KNaCmF6 (space group No. 147) was studied in DFT (r2SCAN), where its formation enthalpy equals -3.32 eV per atom.
KNaPtP2 (space group No. 63) was studied in r2SCAN + SOC, where its r2SCAN E_g w/ SOC equals 0.39 eV.
CaNiPdP2 (space group I-4m2) was studied in DFT (r2SCAN), where its electronic density of states at the Fermi level N(E_F) equals 0.41 per eV per atom.
Within DFT (r2SCAN), Fe3Sn2Ge (space group No. 191) is found to have an iron site moment of 2.57 μB, a tin site moment of -0.05 μB and a germanium site moment of -0.12 μB.